DFT results

| Compound | System | Functional | Si charge in Knizia's intrinsic atomic orbital scheme [e] | Mean intrinsic atomic orbital charge per acetate ligand [e] | ⟨q_IAO⟩ of the OH ligands [e] | Intrinsic atomic orbital (IAO) charge of the most positive hydrogen [e] |
|---|---|---|---|---|---|---|
| aqueous [Si(C2H3O2)2(OH)2] complex | tetrahedral, singlet, ligand bound by 2 carboxyl O; ligand, in any protonation state: acetate | ωB97M-V/SMD//B3LYP-D4 with no outer waters | 1.97 | -0.52 | -0.46 | 0.436 |